Calculated properties

## bare (110) face of tungsten, reaction Mo(C6H6)2 → Mo(C6H6)* + C6H6* at a full inhibitor layer of acetic acid (bound by AcOH → C2H3O2* + ½ H2; 7.4 per nm²), less one molecule per cell,, surface cell area 1.48 nm², p = 10 Pa
transition-state theory on r2SCAN+rVV10 results
remark: not checked against measurements; a lower path may exist; a structure isn't fully relaxed; a surface atom is drawn up, over an unknown barrier; from a constrained structure, not a true saddle; the final products' energy is unknown; the inhibitors move aside, over an unknown barrier; with estimated vibrations
log10 of the net rate per site in s⁻¹, ignoring competing reactions (150 °C): -100.5
log10 of the net rate per site in s⁻¹, ignoring competing reactions (250 °C): -81.6
log10 of the net rate per site in s⁻¹, ignoring competing reactions (350 °C): -68.7

## amorphous SiO2 with 4.1 OH per nm², reaction [C11H19O2]* + Ru(EtCp)2 → EtCp* + [C11H19O2]Ru(EtCp)* (Ru(EtCp)2 = bis(ethylcyclopentadienyl)ruthenium) at a full inhibitor layer of 2,2,6,6-tetramethyl-3,5-heptanedione (enol) (bound by Hthd + OH* → C11H19O2* + H2O; 1.4 per nm²), less one molecule per cell,, 1.45 nm² cell, gas at 10 Pa
transition-state theory on r2SCAN+rVV10 results
remark: not checked against measurements; from a constrained structure, not a true saddle; one patch of a glass that a learned potential made; the final products' energy is unknown; the slab has a lower form; with estimated vibrations
log10 of the net rate per site in s⁻¹, ignoring competing reactions (150 °C): -66.6
log10 of the net rate per site in s⁻¹, ignoring competing reactions (250 °C): -54.1
log10 of the net rate per site in s⁻¹, ignoring competing reactions (350 °C): -45.6

## Si(100)-(2×1) with two H per dimer, one on each dimer atom, reaction PH2(tBu) → PH2* + tBu* (opening one of the surface's Si-Si bonds; PH2(tBu) = (tert-butyl)phosphine), surface cell area 1.18 nm², p = 10 Pa
transition-state theory on optB88-vdW//r2SCAN+rVV10 results
remark: r2SCAN+rVV10 missed its lab check on sticking probabilities; with estimated vibrations
log10 of the net rate per site in s⁻¹, ignoring competing reactions (150 °C): -20.0
log10 of the net rate per site in s⁻¹, ignoring competing reactions (250 °C): -16.2
log10 of the net rate per site in s⁻¹, ignoring competing reactions (350 °C): -13.6
log10 of the net rate per site in s⁻¹, ignoring competing reactions (450 °C): -11.8

## hydroxylated m-ZrO₂(1̄11) surface (4.5 bridging OH/nm²), reaction butanal → butanal* (bound by its C and its O), surface cell area 1.33 nm², p = 10 Pa
transition-state theory on rev-vdW-DF2//r2SCAN+rVV10 results
remark: this method missed its lab check on sticking probabilities; includes a rearrangement of the surface; the product can fall back, so it assumes a further step that takes 1 s; with estimated vibrations
log10 of the net rate per site in s⁻¹, ignoring competing reactions (150 °C): -4.2
log10 of the net rate per site in s⁻¹, ignoring competing reactions (250 °C): -6.2
log10 of the net rate per site in s⁻¹, ignoring competing reactions (350 °C): -7.6
log10 of the net rate per site in s⁻¹, ignoring competing reactions (450 °C): -8.5

## a-Si₃N₄ surface bearing 4.3 NH₂ groups and 4.3 NH groups per nm², reaction [CH3O3S]* + MoO2Cl2 → Cl* + [CH3O3S]MoO2Cl at a full inhibitor layer of methanesulfonic acid (bound by MeSO3H + NH2* → CH3SO3* + NH3; 3.4 per nm²), surface cell area 1.16 nm², p = 10 Pa
transition-state theory on ωB97M-V//r2SCAN+rVV10 results
remark: not checked against measurements; from a constrained structure, not a true saddle; its edge-sharing tetrahedra may be unusually reactive; one patch of a glass that a learned potential made; the slab has a lower form; with estimated vibrations
log10 of the net rate per site in s⁻¹, ignoring competing reactions (250 °C): -15.5
log10 of the net rate per site in s⁻¹, ignoring competing reactions (400 °C): -12.2
log10 of the net rate per site in s⁻¹, ignoring competing reactions (550 °C): -10.1

## bare (0001) face of ruthenium, reaction [C2H3O2]* + AlMe2(OiPr) → Me* + [C2H3O2]AlMe(OiPr)* (AlMe2(OiPr) = isopropoxodimethylaluminium) at a full inhibitor layer of acetic acid (bound by AcOH → C2H3O2* + ½ H2; 7.6 per nm²), surface cell area 1.57 nm², p = 10 Pa
transition-state theory on r2SCAN+rVV10 results
remark: not checked against measurements; the product can fall back, so it assumes a further step that takes 1 s; with estimated vibrations
log10 of the net rate per site in s⁻¹, ignoring competing reactions (150 °C): -9.8
log10 of the net rate per site in s⁻¹, ignoring competing reactions (250 °C): -8.5
log10 of the net rate per site in s⁻¹, ignoring competing reactions (350 °C): -8.6

## bare TiN(100), reaction [C6H5N]H* + HfCl4 → [C6H5N]HfCl3* + HCl at a full inhibitor layer of aniline (bound by aniline → C6H6N* + ½ H2; 4.5 per nm²), less one molecule per cell,, 1.78 nm² cell, gas at 10 Pa
transition-state theory on r2SCAN+rVV10 results
remark: not checked against measurements; from a constrained structure, not a true saddle; the products lie above the transition state; with estimated vibrations
log10 of the net rate per site in s⁻¹, ignoring competing reactions (150 °C): -8.5
log10 of the net rate per site in s⁻¹, ignoring competing reactions (250 °C): -6.6
log10 of the net rate per site in s⁻¹, ignoring competing reactions (350 °C): -5.2

## amorphous TiO₂ film surface with an areal OH density of 4.1/nm², reaction [C4H10O3P]H* + HfCl4 → [C4H10O3P]HfCl3* + HCl at a full inhibitor layer of butylphosphonic acid (bound by BuPO3H2 + OH* → PC4H10O3* + H2O; 3.4 per nm²), surface cell area 1.46 nm², p = 10 Pa
transition-state theory on ωB97M-V//r2SCAN+rVV10 results
remark: not checked against measurements; an unconfirmed saddle; one patch of a glass that a learned potential made; with estimated vibrations
log10 of the net rate per site in s⁻¹, ignoring competing reactions (150 °C): 1.9
log10 of the net rate per site in s⁻¹, ignoring competing reactions (250 °C): 3.8
log10 of the net rate per site in s⁻¹, ignoring competing reactions (350 °C): 4.1

## amorphous MoO₃ with an OH density of 4.1 nm⁻², as a model of native Mo oxide, reaction O-H* + MoOF4 → O-MoF4(OH)*, surface cell area 1.46 nm², p = 10 Pa
transition-state theory on r2SCAN+rVV10 results
remark: this method missed its lab check on sticking probabilities; an upper limit; from a constrained structure, not a true saddle; one patch of a glass that a learned potential made; the product can fall back, so it assumes a further step that takes 1 s; with estimated vibrations
log10 of the net rate per site in s⁻¹, ignoring competing reactions (150 °C): -11.1
log10 of the net rate per site in s⁻¹, ignoring competing reactions (250 °C): -11.5
log10 of the net rate per site in s⁻¹, ignoring competing reactions (350 °C): -11.7
log10 of the net rate per site in s⁻¹, ignoring competing reactions (450 °C): -11.9

## amorphous HfO₂ film surface with an areal OH density of 6.7/nm², reaction Ru(tmm)(CO)3 → Ru(tmm)(CO)2* + CO (Ru(tmm)(CO)3 = tricarbonyl(trimethylenemethane)ruthenium) at a full inhibitor layer of trimethoxy(propyl)silane (bound by Si(nPr)(OMe)3 + H* → SiC5H13O2* + CH4O; 2.5 per nm²), less one molecule per cell,, surface cell area 1.19 nm², p = 10 Pa
transition-state theory on rev-vdW-DF2//r2SCAN+rVV10 results
remark: not checked against measurements; one patch of a glass that a learned potential made; with estimated vibrations
log10 of the net rate per site in s⁻¹, ignoring competing reactions (150 °C): -19.9
log10 of the net rate per site in s⁻¹, ignoring competing reactions (250 °C): -16.2
log10 of the net rate per site in s⁻¹, ignoring competing reactions (350 °C): -13.7

## amorphous Al₂O₃ film surface with an areal OH density of 7.2/nm², reaction APTES → C9H22NO3Si* + H* (by N-H scission; APTES = (3-aminopropyl)triethoxysilane), surface cell area 1.11 nm², p = 10 Pa
transition-state theory on r2SCAN+rVV10 results
remark: this method missed its lab check on sticking probabilities; crowded by its periodic images; one patch of a glass that a learned potential made; the product can fall back, so it assumes a further step that takes 1 s; the slab has a lower form; with estimated vibrations
log10 of the net rate per site in s⁻¹, ignoring competing reactions (150 °C): -15.6
log10 of the net rate per site in s⁻¹, ignoring competing reactions (250 °C): -12.8
log10 of the net rate per site in s⁻¹, ignoring competing reactions (350 °C): -11.1
log10 of the net rate per site in s⁻¹, ignoring competing reactions (450 °C): -11.6

## amorphous Ta₂O₅ film surface with an areal OH density of 4.7/nm², reaction C4H12NOSi* + H2 → C4H13NOSi + H* at a full inhibitor layer of bis(dimethylamino)dimethylsilane (bound by SiMe2(NMe2)2 + H* → SiC4H12N* + C2H7N; 3.1 per nm²), surface cell area 1.27 nm², p = 10 Pa
transition-state theory on optB88-vdW//r2SCAN+rVV10 results
remark: r2SCAN+rVV10 missed its lab check on layers' densities and losses; an unconfirmed saddle; one patch of a glass that a learned potential made; the loss may only thin the layer; the slab has a lower form; with estimated vibrations
log10 of the net rate per site in s⁻¹, ignoring competing reactions (150 °C): -20.8
log10 of the net rate per site in s⁻¹, ignoring competing reactions (250 °C): -15.1
log10 of the net rate per site in s⁻¹, ignoring competing reactions (350 °C): -11.2
log10 of the net rate per site in s⁻¹, ignoring competing reactions (450 °C): -8.7

## bare Co(0001), reaction Hf(NMe2)4 → Hf(NMe2)3* + NMe2* (Hf(NMe2)4 = tetrakis(dimethylamido)hafnium) at a full inhibitor layer of aniline (bound by aniline → C6H6N* + ½ H2; 2.0 per nm²), 1.47 nm² cell, gas at 10 Pa
transition-state theory on rev-vdW-DF2//r2SCAN+rVV10 results
remark: not checked against measurements; the inhibitors move aside, over an unknown barrier; the product can fall back, so it assumes a further step that takes 1 s; with estimated vibrations
log10 of the net rate per site in s⁻¹, ignoring competing reactions (150 °C): -13.5
log10 of the net rate per site in s⁻¹, ignoring competing reactions (250 °C): -14.4
log10 of the net rate per site in s⁻¹, ignoring competing reactions (350 °C): -15.1